Computed values

compound  case  method  remark  (+1/0) charge transition level above the VBM of In<sub>0.5</sub>Ga<sub>0.5</sub>As [eV]
Ge on Ga's site with added H near the interface of Al2O3 on cation-terminated In0.5Ga0.5As(001)  3.6 Å into the In0.5Ga0.5As from interface 1, the upper cation-terminated (001) face of In0.5Ga0.5As against Al2O3  HSE06  one site in one model; a metastable level; this method missed its lab check  0.14